## SnPb (space group No. 221)
DFT-PBEsol results
calculated density: 9.725 g/cm3
average nearest-neighbor distance ⟨d_NN⟩: 3.306 Å
unit cell dimension a: 3.818 Å
closest interatomic contact involving lead: 3.306 Å